First-principles data

compound; symmetry; method; heat of formation [eV atom⁻¹]; experiment
O2W; P6_3/mmc; r2SCAN+U; -1.8; O2W (P21/c): formation enthalpy = -570 kJ/mol (298 K)